Simulation summary

r2SCAN predicts that interstitial hydrogen in intermetallic Al3Sc (space group Pm-3m, cubic) (another low-lying interstitial site, hydrogen adjacent to 3 aluminum and 1 scandium atoms, 1.72 Å from the nearest aluminum position in the perfect crystal) has a shortest hydrogen-aluminum distance of 1.84 Å and a shortest hydrogen-scandium distance of 1.92 Å.

r2SCAN gives the substitutional-interstitial Mn-H pair (Mn on the Al site) in Al (space group Fm-3m, cubic) (1.70 Å pair in a 108-site cell, 4 host atoms common to both first shells, H–Al coordination number 5) a shortest hydrogen-aluminum distance of 2.03 Å.

r2SCAN predicts that H bound to the Al vacancy in intermetallic ScAl (space group Pm-3m, cubic) (1 Al and 4 Sc around the hydrogen atom) has a shortest hydrogen-aluminum distance of 1.83 Å, a shortest hydrogen-scandium distance of 2.30 Å and a H–vacancy distance (vacancy on the nearest ideal Al site) of 1.67 Å.

r2SCAN predicts that hydrogen interstitial migration in intermetallic CuAl2 (space group I4/mcm, tetragonal) (at the highest-energy transition state for diffusion along [001], H coordinated by 4 Al) has a shortest hydrogen-aluminum distance of 1.91 Å, a distance from H to the nearest ideal Al lattice site of 1.81 Å and a hydrogen hopping distance of 1.63 Å.